Simulation summary

Within PBE, TaTiCo₆Al₄ (space group #25) is found to have an a of 2.948 Å, a b-axis length of 5.821 Å, a length of lattice vector c of 8.739 Å, a density of 7.645 g cm⁻³, a ⟨dNN⟩ of 2.521 Å and a smallest first-neighbour distance of tantalum of 2.533 Å.
LaScAl₂O₆ (space group #164) was studied in PBE, where its ΔEf equals -3.11 eV atom⁻¹.
Within PET-MAD-S 1.6+D3(BJ) (machine-learned potential), Ca₂SnZrO₆ (space group #225) (remark: without LO-TO splitting) is found to have a maximum zone-center phonon frequency (no LO-TO splitting) of 894 1/cm.
TiW6 (space group Fmmm) was studied in PBE, where its ΔEf equals -0.02 eV atom⁻¹.
Within HSE06, GeSi₃O₈ (space group #71) (+3% shear deformation between [010] and [001]) is found to have a calculated energy band gap of 5.45 eV.
Within PBEsol, FeCo2 (space group P-6m2) (+2.4% biaxial strain in the (0001) plane, other dimensions held) (remark: doubtful) is found to have a longest Co–neighbour distance in the first coordination sphere of 2.501 Å.
Within PET-MAD-S 1.6 (machine-learned potential), K₄SnS₄ (space group #215) is found to have a cell volume per atom of 30.4 Å3/atom.
SiSn (space group #186) was studied in PET-OMat-S (machine-learned potential), where its total-energy difference E − E_Amm2 equals -196.4 meV per atom.
AuBiF4 (space group Cmmm) was studied in RPBE (remark: doubtful: it relaxed to a cell whose proportions differ from the given one's by over 8%), where its average electron effective mass equals 0.67 m_0.
Within PBEsol, PbZrO3 (space group Pm-3m) (on the lattice of PbTiO3) is found to have a ⟨dNN⟩ of 2.123 Å and an average distance from the Zr site to its 6 nearest neighbors of 1.961 Å.
Within LDA, Sn₂Ge₂SSe₃ (space group #6) is found to have a cell volume per atom of 23.3 Å3/atom.
rutile-type silica (uniaxially strained by -1.2% along [110]) was studied in LDA, where its strain-induced change in total energy equals 2.175 meV per atom and its uniaxial stress (tension positive) equals -7.692 GPa.
GeSi₁₁ (space group #115) (+3.6% biaxial (001) strain at constant perpendicular cell length) was studied in LDA, where its strain-induced change in total energy equals 33.02 meV per atom and its average in-plane stress (tensile positive) equals 6.902 GPa.
Within CHGNet 0.3.0 (machine-learned potential), Ta2CrV2N5 (space group P3m1) (+1% uniaxial strain along [0001]) is found to have a cell volume per atom of 9.6 Å3/atom.
Within MACE-MPA-0 (machine-learned potential), gadolinium orthogallate (space group #161) (remark: without LO-TO splitting) is found to have a maximum zone-center phonon frequency (no LO-TO splitting) of 664 1/cm.
Zr₂V (space group #187) was studied in revPBE, where its calculated energy band gap equals 0.00 eV.